Calculations on TiSbSe4 (space group C2/m, #12) with r2SCAN+rVV10 yield a ρλ along the worst axis of 93.0 ×10⁻¹⁶ Ω m².

With r2SCAN meta-GGA, we obtain for TaPt4Zn3 (space group P4/mmm, #123) a ρλ along the worst axis of 12.5 ×10⁻¹⁶ Ω m².

With r2SCAN meta-GGA, we obtain for BaMgZnSi2 (space group I-4m2, #119) a ρλ along the worst axis of 57.0 ×10⁻¹⁶ Ω m².

With r2SCAN meta-GGA, we obtain for Y2NiZnSi2 (space group Pmm2, #25) a ρλ along the worst axis of 18.2 ×10⁻¹⁶ Ω m².

Calculations on ScNi2Ge2 (space group P4/nmm, #129) with r2SCAN meta-GGA yield a ρλ along the worst axis of 13.1 ×10⁻¹⁶ Ω m².

With r2SCAN+rVV10, we obtain for RbCr5Te8 (space group C2/m, #12) a ρλ along the worst axis of 243 ×10⁻¹⁶ Ω m² and a spin polarisation of the current of 99 %.

Calculations on SrCu6Sb2 (space group P4/mmm, #123) with r2SCAN meta-GGA yield a ρλ along the worst axis of 23.9 ×10⁻¹⁶ Ω m².

With r2SCAN meta-GGA, we obtain for Ta6Cr5Mn (space group Immm) a ρλ along the worst axis of 9.77 ×10⁻¹⁶ Ω m² and a spin polarisation of the current of -24 %.

With r2SCAN meta-GGA, we obtain for Cu6Zn5Al (space group Cmmm) a ρλ along the worst axis of 8.85 ×10⁻¹⁶ Ω m².

With r2SCAN meta-GGA, we obtain for Ca2Pt7AlP3 (space group I-4m2) a ρλ along the worst axis of 189 ×10⁻¹⁶ Ω m².

With r2SCAN+rVV10, we obtain for In2SbTe (space group P4/mmm) a ρλ along the worst axis of 18.3 ×10⁻¹⁶ Ω m².

With r2SCAN+rVV10, we obtain for Ti2AsSe2 (space group R-3m, #166) a ρλ along the worst axis of 75.5 ×10⁻¹⁶ Ω m².

With r2SCAN meta-GGA, we obtain for SrGa2 (space group P6/mmm) a ρλ along the worst axis of 40.5 ×10⁻¹⁶ Ω m².

With r2SCAN meta-GGA, we obtain for YZrP (space group I4/mmm, #139) a ρλ along the worst axis of 31.8 ×10⁻¹⁶ Ω m² and a spin polarisation of the current of 7 %.

Calculations on Nb4SnC2N (space group P-6m2, #187) with r2SCAN meta-GGA yield a ρλ along the worst axis of 30.4 ×10⁻¹⁶ Ω m².

Calculations on MgTiNb (space group Cmme, #67) with r2SCAN meta-GGA yield a ρλ along the worst axis of 38.4 ×10⁻¹⁶ Ω m².

With r2SCAN meta-GGA, we obtain for CaZn12 (space group I4/mmm) a ρλ along the worst axis of 16.0 ×10⁻¹⁶ Ω m².

With r2SCAN meta-GGA, we obtain for Pt3In2Ge (space group Cmcm, #63) a ρλ along the worst axis of 20.1 ×10⁻¹⁶ Ω m².

Calculations on Mn3N4 (space group Pnma) with r2SCAN meta-GGA yield a ρλ along the worst axis of 78.1 ×10⁻¹⁶ Ω m².

With r2SCAN meta-GGA, we obtain for Y6Pt5Au (space group Cmmm, #65) a ρλ along the worst axis of 10.7 ×10⁻¹⁶ Ω m².

With r2SCAN meta-GGA, we obtain for La2NiGe3 (space group Pmm2, #25) a ρλ along the worst axis of 41.4 ×10⁻¹⁶ Ω m².

Calculations on FeRh6B3 (space group Cm) with r2SCAN meta-GGA yield a ρλ along the worst axis of 26.0 ×10⁻¹⁶ Ω m² and a spin polarisation of the current of 24 %.

With r2SCAN meta-GGA, we obtain for CaNi4Zn (space group P-6m2, #187) a ρλ along the worst axis of 16.7 ×10⁻¹⁶ Ω m² and a spin polarisation of the current of 42 %.

With r2SCAN meta-GGA, we obtain for Ca2Pd3AgAs4 (space group P-4m2, #115) a ρλ along the worst axis of 47.3 ×10⁻¹⁶ Ω m².

Calculations on Co2In2Ga (space group Immm, #71) with r2SCAN meta-GGA yield a ρλ along the worst axis of 20.0 ×10⁻¹⁶ Ω m² and a spin polarisation of the current of 65 %.

Calculations on MoCrAl (space group I4mm, #107) with r2SCAN meta-GGA yield a ρλ along the worst axis of 35.2 ×10⁻¹⁶ Ω m².

With r2SCAN meta-GGA, we obtain for YSc3Ga4 (space group P4/mmm, #123) a ρλ along the worst axis of 19.6 ×10⁻¹⁶ Ω m².

Calculations on ScCrCo2Sb2 (space group Pmn2_1, #31) with r2SCAN meta-GGA yield a ρλ along the worst axis of 76.5 ×10⁻¹⁶ Ω m² and a spin polarisation of the current of -13 %.

With r2SCAN meta-GGA, we obtain for ψ-Au3In2 a ρλ along the worst axis of 15.2 ×10⁻¹⁶ Ω m².

Calculations on Y3AlGe3 (space group Cmcm, #63) with r2SCAN meta-GGA yield a ρλ along the worst axis of 30.7 ×10⁻¹⁶ Ω m².

Calculations on Y5BiS4 (space group C2/m) with r2SCAN meta-GGA yield a ρλ along the worst axis of 29.2 ×10⁻¹⁶ Ω m².

Calculations on Ba3Te2 (space group R-3m, #166) with r2SCAN+rVV10 yield a ρλ along the worst axis of 348 ×10⁻¹⁶ Ω m² and a spin polarisation of the current of 63 %.